PBE predicts that In2PAs (space group R3m) (remark: without LO-TO splitting) has a highest Γ-point phonon frequency of 288 cm-1.

PBE predicts that Y2Mn5Co12 (space group R-3m) has a formation energy of -0.03 eV/atom.

SCAN predicts that Si3CSn2 (space group P3m1) (ε_biax = +3% in the (0001) plane) has a theoretical E_gap of 0.00 eV.

rSCAN gives Fe4N (space group Pm-3m) (+0.5% axial strain in the [001] direction) (remark: doubtful) an E(ε) − E(0) of 0.206 meV per atom and an axial stress under uniaxial loading (tensile positive) of 1.177 GPa.

PBEsol gives InGaPAs (space group I212121) a theoretical lowest direct band-gap energy E_dir of 0.376 eV.

PW91 predicts that AgAsSe2 (space group R-3m) (at 1.5 GPa) has a density of electronic states g(E) within roughly 0.2 eV on either side of the Fermi level of 0.119 states/eV per atom.

r2SCAN gives Ge5Si6C5 (space group Cm) (remark: doubtful: it includes the strain energy of another functional's geometry) a formation energy of 0.46 eV/atom.

HSEsol gives ordered Mg0.5Zn0.5O (space group R-3m) (uniaxial strain ∥ [0001]: +2%, transverse dimensions constant) a theoretical E_gap of 3.83 eV. As measured, Mg0.5Zn0.5O (alloy) has a band gap of 4.5 eV (film, metastable solid solution).

MACE-MPA-0 (machine-learned potential) gives Na2NbBiO6 (space group R-3) a C44 of 34.12 GPa, a Poisson's ratio (Hill) of 0.317, a speed of sound (longitudinal, polycrystalline) of 5.708 km/s, a S-wave velocity of the polycrystalline material of 2.957 km/s and a θD from elastic constants of 418.2 K.

r2SCAN predicts that Pb2NbTiO6 (space group P4/mmm) (+1% uniaxial strain along [110]) has a magnetization M of 0.07 μB/atom.

MACE-MPA-0 (machine-learned potential) predicts that Au8In3Bi (space group P-6m2) has a formation energy of -0.06 eV/atom.

PBE gives Ag3Cu2NiSn2 (space group Pm) (ε_biax = -1.5% in the (001) plane) a cell volume per atom of 16.6 Å3/atom.

r2SCAN predicts that rutile-type CaBr2 (under 3 GPa pressure) has a directionally averaged hole effective mass (harmonic mean) of 1.497 mₑ.

vdW-DF-C09 predicts that WMo3S8 (space group Imm2) (-1% biaxial strain in the (010) plane) (remark: doubtful) has an electron effective mass of 0.53 mₑ.

PBEsol+U gives a sheet of ZnSn3O4 (remark: doubtful) an electron affinity (EA) of 2.84 eV.

rev-vdW-DF2 predicts that NiSb2F12 (space group P-1) has a theoretical E_gap of 1.43 eV.

PBE predicts that ordered Hf0.5Zr0.5N (space group P-6m2) (ε_biax = +1.5% in the (0001) plane) has a lattice parameter a of 3.220 angstrom, a unit cell dimension c of 16.32 angstrom, a ρ of 10.12 g/cm³, an average nearest-neighbor distance ⟨dNN⟩ of 2.297 angstrom, a shortest center-to-vertex distance in the Zr coordination polyhedron of 2.304 angstrom and a distance from Zr to its farthest first-shell neighbor of 2.321 angstrom.

PET-OMAD-S (machine-learned potential) gives BaAg2Se2 (space group I4/mmm) a formation energy of -0.86 eV/atom.

MACE-MPA-0+D3(BJ) (machine-learned potential) gives Pd3Nb2Se8 (space group Pbam) (ε_biax = -3.6% in the (010) plane) an E(ε) − E(0) of 15.10 meV per atom and an avg. in-plane stress (+ = tension) of -2.941 GPa.

r2SCAN predicts that CuGaW2O8 (space group C2/c) (ε_biax = -1% in the (100) plane) has a cell volume per atom of 10.7 Å3/atom.

LDA predicts that Bi4O3S3 (space group P2/m) (remark: doubtful: it includes the strain energy of another functional's geometry) has a formation energy of -0.72 eV/atom.

MACE-MPA-0 (machine-learned potential) predicts that BaCaNb2O6 (space group P4/mmm) (remark: without LO-TO splitting) has a highest Γ-point phonon frequency of 620 cm-1.

PBE+U predicts that CsKVF5 (space group C2/m) has a lattice parameter a of 14.30 angstrom, a unit cell dimension b of 5.988 angstrom, a unit cell dimension c of 7.940 angstrom and a β angle of the conventional unit cell of 120.9 °.

PBE gives LaBiSc2O6 (space group P3m1) (at 7.5 GPa) a directionally averaged hole effective mass (harmonic mean) of 1.731 mₑ.

PBE+D3 predicts that ordered MgS0.25Se0.75 (space group Cm) (remark: doubtful: it includes the strain energy of another functional's geometry) has a formation energy of -1.34 eV/atom.

PBE predicts that MgZn4CdO6 (space group C2) (remark: doubtful: it includes the strain energy of another functional's geometry) has a formation energy of -1.52 eV/atom.

EAM (force field) gives W3Ag (space group P2/m) (ε_biax = +1% in the (001) plane) a cell volume per atom of 16.9 Å3/atom.

LDA gives CaB6 (space group Pm-3m) a lowest zone-centre optic mode frequency (negative when imaginary) of 123.2 cm-1.

PBEsol gives Mg3HgSTe3 (space group Pmm2) (-0.5% axial strain in the [100] direction) an electron effective mass of 0.15 mₑ.

AM05 predicts that CTiO4 (space group F-43m) (remark: without LO-TO splitting) has a highest Γ-point phonon frequency of 1150 cm-1.

LAK gives cubic CsPbBr3 an electron effective mass of 0.25 mₑ.

PBE gives PbZrO3 (space group Amm2) a theoretical lowest direct band-gap energy E_dir of 2.921 eV.